DFT results

Q: What does LAK give for hexagonal Mg5Cd [P-62m, #189]?
A: The mean density of states in a window of roughly ±0.4 eV centred on EF is 0.294 states/eV per atom.

Q: What does PET-OMAD-S (machine-learned potential) give for B2 ZrRu [Pm-3m, #221]?
A: The polycrystalline longitudinal sound velocity is 5.500 km s⁻¹, the isotropic aggregate VS is 2.854 km s⁻¹ and the Debye temperature ΘD from the average sound velocity is 371.0 K.

Q: What does vdW-DF2 give for trigonal Pt3Ni2 [P-3m1, #164]?
A: The E_f is 0.1 eV/atom.

Task: estimate the PBE result for 2H-SiC.
Answer: theoretical energy gap 2.3 eV
In experiments on SiC (P63mc), the band gap is 3.2 eV (2H).

Task: estimate the LDA result for LiF [Fm-3m].
Answer: Poisson's ratio (Voigt–Reuss–Hill average) 0.211, polycrystalline longitudinal sound velocity 7.680 km s⁻¹, isotropic aggregate VS 4.650 km s⁻¹ and Debye temperature ΘD from the average sound velocity 782.1 K
In the lab, it shows a Poisson's ratio of 0.225, a longitudinal speed of sound of 7.2 km/s (298 K), a transverse speed of sound of 4.31 km/s and a Debye temperature of 735 K (cubic).

Q: What does r²SCAN give for AlB2-type VB2 [P6/mmm, #191] ([11-20] axis strained uniaxially by +1.5%)?
A: The lowest ω_opt(Γ) (< 0 if imaginary) is 460.7 cm-1, the λe-ph is 0.329 and the mean free path le of conduction electrons at 300 K is 9.158 nm.

Task: estimate the PBEsol result for cubic SrF2 [Fm-3m, #225] (in the unit cell of HgF2).
Answer: mean nearest-neighbor separation 2.403 Å and average distance from the Sr site to its 8 nearest neighbors 2.403 Å

Task: estimate the optB88-vdW result for tetragonal TiMoC [I41md, #109].
Answer: E_f -0.4 eV/atom

Task: estimate the PBEsol result for zircon LuVO4 (external pressure of 9 GPa).
Answer: volume change -5.229 %

Task: estimate the PBE result for shandite-type Ni3Sn2S2.
Answer: E_f -0.4 eV/atom

Q: What does PBE give for AlB2-type ZrB2?
A: The mean density of states in a window of roughly ±0.4 eV centred on EF is 0.102 states/eV per atom.

Task: estimate the PBEsol result for monoclinic TaAs2 [C2/m, #12].
Answer: average distance from the Ta site to its 11 nearest neighbors 2.839 Å

Task: estimate the LDA result for SnN3 [R-3m] (remark: doubtful).
Answer: mean density of states in a window of roughly ±0.2 eV centred on EF 0.092 states/eV per atom

Task: estimate the PBEsol result for rhombohedral KYS2 [R-3m, #166] (external pressure of 2 GPa).
Answer: elastic stiffness constant C33 88.58 GPa, elastic stiffness constant C44 35.55 GPa, Poisson's ratio (Voigt–Reuss–Hill average) 0.252, polycrystalline longitudinal sound velocity 5.509 km s⁻¹, isotropic aggregate VS 3.171 km s⁻¹ and Debye temperature ΘD from the average sound velocity 363.4 K

Q: What does PBEsol give for CdAs2 [I4122] (remark: doubtful: the gap is so narrow that the bands may be inverted)?
A: The effective mass of electrons is 0.20 m0.
In experiments on it, the electron mass is 0.2 m_e.

Q: What does PBE give for trigonal In3STe2 [P-3m1, #164]?
A: The E_f is -0.3 eV/atom.